- BiMnPtO6 (space group #102): r2SCAN meta-GGA average volume of bismuth atoms by Bader partitioning 13.5 Å3, average volume of manganese atoms by Bader partitioning 7.4 Å3, average volume of platinum atoms by Bader partitioning 12.7 Å3, average volume of oxygen atoms by Bader partitioning 11.9 Å3
- Sr2PdSn2O8 (space group #12): r2SCAN meta-GGA C11 158 GPa, C12 67.8 GPa, C13 76.9 GPa, C22 218 GPa, C23 98.7 GPa, C33 176 GPa
- BaYSn2 (space group #123): r2SCAN meta-GGA (remark: elastically unstable) C11 47.1 GPa, C12 63.1 GPa, C13 18.3 GPa, C33 87.6 GPa, C44 19.9 GPa, C66 14.9 GPa
- Sr10Cu5W2Mo3O30 (space group #2): r2SCAN+U formation energy relative to the convex hull 27 meV/atom, mass per unit volume 6.25 g cm⁻³
- AgSiBO4 (space group #82): r2SCAN meta-GGA magnitude of the B quadrupole coupling constant 0.017 MHz, highest zero-field quadrupole resonance frequency of the B nuclei 0.009 MHz, principal EFG component Vzz at the O site 9.58 ×10²¹ V/m², asymmetry parameter η of the O EFG tensor 0.38, magnitude of the O quadrupole coupling constant 5.93 MHz, highest zero-field quadrupole resonance frequency of the O nuclei 1.73 MHz
- Mg4AgAu2 (space group #166): r2SCAN meta-GGA average volume of magnesium atoms by Bader partitioning 6.7 Å3, average volume of silver atoms by Bader partitioning 25.0 Å3, average volume of gold atoms by Bader partitioning 41.4 Å3
- Rb3Tl2US6 (space group #12): r2SCAN+rVV10 calculated Eg 0.0 eV
- K2FeP2O7 (space group #113): r2SCAN+U principal EFG component Vzz at the P site 6.34 ×10²¹ V/m², asymmetry parameter η of the P EFG tensor 0.44